{"compound": "CoRuY2 (110) surface", "space_group": "Fm-3m, #225", "system": "9.4 Å slab", "method": "HSE", "remark": "doubtful", "work function Φ [eV]": 3.22}
{"compound": "As2K3Na2Rb (11-20) surface", "space_group": "P3m1, #156", "system": "5.3 Å slab", "method": "HISS", "calculated VBM–CBM gap [eV]": 0.68}
{"compound": "SiTe2", "space_group": "C2/c, #15", "system": "Li_i^0, 36-atom supercell, Te-rich conditions", "method": "HSE06+D3(BJ)", "remark": "doubtful: it includes the strain energy of another functional's geometry", "formation enthalpy [eV]": -1.22}
{"compound": "AlCGa6N6", "space_group": "C2221, #20", "system": "dopants far apart", "method": "r²SCAN", "minimum C–C separation [Å]": 5.635}
{"compound": "RhPCl2", "space_group": "P3m1", "system": "sheet, 1 layer", "method": "r²SCAN+rVV10", "remark": "doubtful", "ionisation energy [eV]": 7.41}
{"compound": "BiIrO6Sr2", "space_group": "P-1, #2", "method": "r²SCAN", "remark": "not the ground state; doubtful", "mean atomic volume [Å3/atom]": 14.3}
{"compound": "Cd3S2Se2Zn (010) surface", "space_group": "Amm2, #38", "system": "15.8 Å slab", "method": "DFT-LDA", "remark": "doubtful: it includes the strain energy of another functional's geometry", "E_surf [J m⁻²]": 0.53}
{"compound": "15R-CSi", "system": "Pt_Si (site 4 of 5), 1-in-35 replacement", "method": "AM05", "remark": "doubtful: the moment doesn't fit the electron count, so bands are partly filled on this k-mesh", "net spin magnetisation per cell [μ_B]": 1.567, "largest single-site spin moment (m_max) [μ_B]": 0.462}
{"compound": "GeHgRb2Se4 (100) surface", "space_group": "I-4, #82", "system": "7.7 Å slab", "method": "GGA-PBEsol", "calculated VBM–CBM gap [eV]": 1.45}
{"compound": "Ca2Ir2GaAl", "space_group": "C2/c", "method": "HSEsol", "D(E) averaged from about 0.4 eV below to about 0.4 eV above E_F [states/eV per atom]": 0.347}
{"compound": "Na2GaI3", "space_group": "C2/m", "system": "Cl substituting for I (site 1 of 2), 1 in 15", "method": "HSE", "unit cell dimension a [Å]": 7.971, "unit-cell edge length b [Å]": 13.85, "unit-cell edge length c [Å]": 4.596, "average distance from the impurity site to the 6 nearest atoms [Å]": 3.037, "relative change in mean atomic volume [%]": -1.982}
{"compound": "nickeline (AsNi)", "space_group": "P63/mmc, #194", "method": "GGA-PBEsol", "D(E) averaged from about 0.4 eV below to about 0.4 eV above E_F [states/eV per atom]": 0.574}
{"compound": "BaBi2O4", "space_group": "R-3m, #166", "method": "GGA-PBEsol", "electron effective mass [m_e]": 2.02}
{"compound": "As2Zr3", "system": "slab model of the (001) surface, thickness ~10 Å, Ta replacing the outermost Zr atoms", "method": "r²SCAN", "D(E) averaged from about 0.2 eV below to about 0.2 eV above E_F [states/eV per atom]": 0.691}
{"compound": "AlO3Sc perovskite", "space_group": "Pnma, #62", "system": "C_O (site 1 of 2), dopant: C, 4.17%", "method": "HSE", "unit cell dimension a [Å]": 5.207, "unit-cell edge length b [Å]": 7.334, "unit-cell edge length c [Å]": 4.925, "average distance from the impurity site to the 4 nearest atoms [Å]": 2.113, "relative change in mean atomic volume [%]": 1.681}
{"compound": "SrRu2O6", "space_group": "P-31m", "system": "(11-20) surface, 10.5 Å film", "method": "r²SCAN", "E_surf [J m⁻²]": 0.76}
{"compound": "beta-Ge3N4", "system": "Ir_Ge, 1-in-18 replacement", "method": "r²SCAN", "net spin magnetisation per cell [μ_B]": 1, "largest single-site spin moment (m_max) [μ_B]": 0.369}
{"compound": "MnSn", "space_group": "P6/mmm", "system": "(10-11) surface, 10.6 Å film", "method": "optB86b-vdW", "D(E) averaged from about 0.2 eV below to about 0.2 eV above E_F [states/eV per atom]": 0.744, "near-E_F spin polarization [%]": -41.42, "largest single-site spin moment (m_max) [μ_B]": 3.497}
{"compound": "AuNi2Sc", "space_group": "P4/mmm, #123", "system": "V_Sc^0, 32-atom simulation cell", "method": "r²SCAN", "mean outward displacement of first-shell atoms from the defect site [Å]": -0.055, "maximum host-atom displacement [Å]": 0.086}
{"compound": "BeS2Zn", "space_group": "I-42d, #122", "system": "V_Be^0, 32-atom simulation cell", "method": "GGA-PBEsol", "remark": "doubtful", "net spin magnetisation per cell [μ_B]": 0.272, "largest single-site spin moment (m_max) [μ_B]": 0.025}
{"compound": "Nb3Si6Ta5", "space_group": "Amm2, #38", "method": "r²SCAN", "enthalpy of formation [eV per atom]": -0.34}
{"compound": "Br2Cl2In2Pb", "space_group": "P-1, #2", "method": "rVV10", "calculated largest spacing between adjacent energy levels near the Fermi level [eV]": 1.722, "calculated E_gap (HOMO-LUMO) [eV]": 1.722}
{"compound": "AgO2Sr (110) surface", "space_group": "C2/m, #12", "system": "14.3 Å slab", "method": "TASK", "work function Φ [eV]": 5.05}
{"compound": "Cl5Cs2FIr", "space_group": "I4mm, #107", "system": "V_Cl^0 (site 2 of 2), 36-atom simulation cell, with respect to the elemental phases", "method": "r²SCAN", "formation enthalpy [eV]": 1.78}
{"compound": "CaHf2Ir2", "space_group": "I4/mmm, #139", "method": "r²SCAN+SOC", "D(E) averaged from about 0.2 eV below to about 0.2 eV above E_F [states/eV per atom]": 0.594}
{"compound": "In2MnO6Sn", "space_group": "R-3, #148", "system": "F_i^0, 30-atom simulation cell, with respect to the elemental phases", "method": "HSE", "remark": "not the ground state; doubtful: it includes the strain energy of another functional's geometry", "formation enthalpy [eV]": -2.18}
{"compound": "Au5Ag2", "space_group": "C2/c", "system": "(001) surface, 11.2 Å film", "method": "TM", "work function Φ [eV]": 4.71}
{"compound": "MoNi5", "space_group": "P-62m", "method": "HSE", "D(E) averaged from about 0.4 eV below to about 0.4 eV above E_F [states/eV per atom]": 0.634}
{"compound": "BaCoLa2 (11-20) surface", "space_group": "R-3m, #166", "system": "8.1 Å slab", "method": "vdW-DF2", "D(E) averaged from about 0.2 eV below to about 0.2 eV above E_F [states/eV per atom]": 1.417}
{"compound": "Cd4MgSe5 (010) surface", "space_group": "Cm, #8", "system": "6.4 Å slab", "method": "HSE", "calculated VBM–CBM gap [eV]": 2.55}
{"compound": "Co2GeNSr", "space_group": "Cmcm, #63", "system": "V_Co^0, 30-atom simulation cell", "method": "PBEsol+DMFT", "largest long-lived d-shell local moment in the paramagnetic state [μ_B]": 0.495, "max. d-shell μ_inst [μ_B]": 1.531}
{"compound": "S6SnTiZr", "space_group": "P3m1, #156", "system": "Sn_i^0, 36-atom simulation cell", "method": "BEEF-vdW", "remark": "doubtful: the moment doesn't fit the electron count, so bands are partly filled on this k-mesh", "net spin magnetisation per cell [μ_B]": 0.663, "largest single-site spin moment (m_max) [μ_B]": 0.078}